| Crystal | Space group | Method | Remark | Magnetic moment per atom [μ_B/atom] | expt. |
|---|---|---|---|---|---|
| actinium indium oxide (AcInO₃) | Pnma | DFT-r2SCAN | - | 0.00 | - |
| Be₃(BO₃)₂ | I4̄3m | DFT-r2SCAN | - | 0.00 | - |
| lithium lanthanum antimonide (LiLaSb) | I4/mmm | DFT-r2SCAN | - | 0.26 | - |
| calcium lanthanum magnesium silicide (CaLaMg₂Si₂) | P4mm | DFT-r2SCAN | - | 0.15 | - |
| hafnium tin boride (Hf₃SnB) | Pm3̄m | r2SCAN+rVV10 | - | 0.00 | - |
| marcasite FeS₂ | - | r2SCAN+rVV10 | - | 0.00 | - |
| SrCu | R-3m | DFT-r2SCAN | - | 0.00 | - |
| yttrium magnesium telluride (Y₂MgTe₄) | R3̄m | r2SCAN+rVV10 | - | 0.00 | - |
| calcium lanthanum hydride (CaLa₄H₁₄) | I4/m | DFT-r2SCAN | - | 0.00 | - |
| La2C2Te | P21/c | r2SCAN+rVV10 | - | 0.00 | - |
| ScMo6S8 | R-3 | DFT-r2SCAN | - | 0.00 | - |
| CaAuPb | F-43m | DFT-r2SCAN | - | 0.00 | - |
| GdPdZn intermetallic | P6̄2m | DFT-r2SCAN | - | 0.00 | - |
| sodium aluminum sulfide (Na₃AlS₃) | P2₁/c | r2SCAN+rVV10 | - | 0.00 | - |
| CoNi2Cu2 | R-3m | DFT-r2SCAN | the magnetic order is undecided | 0.00 | - |
| NaY₂Ru intermetallic | Fm3̄m | r2SCAN+rVV10 | - | 0.00 | - |
| Hg3SiO5 | P21/m | r2SCAN+rVV10 | - | 0.00 | - |
| NiSi₃As | P3m1 | DFT-r2SCAN | - | 0.00 | - |
| UPt₂ intermetallic | I4/mmm | DFT-r2SCAN | - | 0.00 | - |
| La2IrGe2 | Cmcm | r2SCAN+rVV10 | - | 0.00 | - |
| B2 FeRh | - | r2SCAN+rVV10 | - | 2.21 | saturation moment per atom = 1.85 μB (CsCl-type, polycrystal, 52.0 at.% Rh; high-temperature ferromagnetic phase, extrapolated to 0 K, magnetization) |
| scandium vanadium oxide (ScVO₄) | Cmcm | DFT-r2SCAN | - | 0.00 | - |
| Pb₂CdCl₂F₄ | I4/mmm | r2SCAN+rVV10 | - | 0.00 | - |
| K4P2O7 | C2/c | DFT-r2SCAN | - | 0.00 | - |